Computed values

Q: What does PBE give for a C-on-N substitution (next to 3 Ge) in ordered Ge1.5Si1.5N4 in P-6, hexagonal (on 1 of 16 sublattice sites) (remark: doubtful)?
A: The total magnetic moment per cell is 1 μ_B.

Q: What does AM05 give for Cd substituting for Ga (site 1 of 3) in InGaN2 in Cm (16.7% Cd) (remark: doubtful)?
A: The total magnetic moment per cell is 0.000 μ_B and the largest on-site spin moment is 0.000 μ_B.

Task: estimate the PBE result for a C-on-N substitution in gamma-germanium nitride in Fd-3m, cubic (on 1 of 16 sublattice sites) (remark: doubtful).
Answer: total magnetic moment per cell 0.500 μ_B and largest on-site spin moment 0.129 μ_B

Task: estimate the PBEsol result for a neutral Al vacancy in alpha-lithium aluminate (64-atom supercell).
Answer: total magnetic moment per cell 3 μ_B and largest on-site spin moment 0.304 μ_B

Task: estimate the PBE result for a Li-on-Mn substitution in a sheet of manganese(II) bromide (14.3% Li doping).
Answer: total magnetic moment per cell 29 μ_B and largest on-site spin moment 4.291 μ_B

Q: What does LDA give for a neutral Si vacancy in ordered Sn0.5Si0.5O2 in P-42_1m, tetragonal (24-atom supercell)?
A: The total magnetic moment per cell is 3.967 μ_B and the largest on-site spin moment is 0.578 μ_B.

Q: What does PBE give for a neutral Si vacancy (next to 2 Si and 2 Sn) in SnSi3 in P-4m2 (32-atom cell) (remark: doubtful)?
A: The total magnetic moment per cell is 0.485 μ_B and the largest on-site spin moment is 0.045 μ_B.

Q: What does mBJ give for a neutral Zr vacancy in Li2ZrTeO6 in R3, rhombohedral (40-atom supercell)?
A: The total magnetic moment per cell is 4 μ_B and the largest on-site spin moment is 0.747 μ_B.

Task: estimate the PBE result for a neutral P vacancy in Mg2ZnPAs in P3m1, trigonal (30-atom supercell) (remark: doubtful).
Answer: total magnetic moment per cell 0.405 μ_B and largest on-site spin moment 0.018 μ_B

Q: What does PBE+D3 give for a neutral Al vacancy (next to 1 Al and 3 S) in ordered AlSe0.5S0.5 in P-6m2, hexagonal (+1.5% biaxial strain in the (0001) plane of the ordered structure, 32-atom supercell) (remark: doubtful)?
A: The total magnetic moment per cell is 1 μ_B.

Q: What does PBE give for a Ga-on-Si substitution (site 2 of 4) in ordered Sn0.2Si0.8C in R3m, rhombohedral (on 1 of 12 sublattice sites) (remark: doubtful)?
A: The total magnetic moment per cell is 0.249 μ_B and the largest on-site spin moment is 0.036 μ_B.

Q: What does PBEsol give for a neutral Sn vacancy (6-fold site) in Sn2SO3 in R-3m (24-atom cell)?
A: The total magnetic moment per cell is 4.001 μ_B and the largest on-site spin moment is 0.553 μ_B.

Task: estimate the r2SCAN result for a neutral Mn vacancy in sodium manganese dioxide in P-1, triclinic (32-atom supercell).
Answer: total magnetic moment per cell 5 μ_B and largest on-site spin moment 3.629 μ_B

Q: What does PBE give for B substituting for C in Na2CO3 in C2/m (12.5% B)?
A: The total magnetic moment per cell is 0.994 μ_B and the largest on-site spin moment is 0.279 μ_B.

Q: What does r2SCAN give for an Ir-on-Pd substitution in Mg2Pd3O8 in P6_3mc, hexagonal (on 1 of 6 sublattice sites) (remark: doubtful)?
A: The total magnetic moment per cell is 1 μ_B and the largest on-site spin moment is 0.424 μ_B.

Task: estimate the PBE result for a C-on-N substitution (site 1 of 3) in Ga5AlN6 in P31m, trigonal (5.56% C doping) (remark: doubtful: the moment doesn't fit the electron count, so bands are partly filled on this k-mesh).
Answer: total magnetic moment per cell 0.835 μ_B and largest on-site spin moment 0.168 μ_B